Simulation summary

Ba3Mg4Au4 (I-43m) by r2SCAN → reflectance at 450 nm 63 %, reflectance at 550 nm 60 %, reflectance at 633 nm 64 %, reflectance at 650 nm 65 %
AlIr2TiSr (I-4m2) by r2SCAN → N(EF) 0.49 per eV per atom
Ta4Nb5Rh2 (C2/m) by r2SCAN → Ta 5d partial density of states at the Fermi level per eV per Ta atom 0.52, Nb 4d partial density of states at the Fermi level per eV per Nb atom 0.55, Rh 4d partial density of states at the Fermi level per eV per Rh atom 0.35
DyCu3Ga2 (P6/mmm) by r2SCAN → elastic modulus c11 169 GPa, elastic modulus c12 78.5 GPa, elastic modulus c13 79.8 GPa, elastic modulus c33 225 GPa, elastic modulus c44 66.3 GPa